gamma-HMnO2 (P21/c), neutral H vacancy, 32-atom cell by DFT (r2SCAN) => mean outward shift of the defect site's first shell of neighbours 0.186 Å, largest shift of a host atom 0.297 Å
Al2Ga2N3P (Pm), O replacing N (site 3 of 3), 1 in every 12 substituted by DFT (LDA) => calculated gap between filled and empty levels 0.000 eV
C6Li (Cmmm) by GFN1-xTB (tight binding) => density of states within about 0.4 eV of the Fermi level 0.181 states/eV per atom
Al4P3As (R3m), (11-20) surface, 3.9 Å film by hybrid DFT (HSE06) => calculated band gap 3.0 eV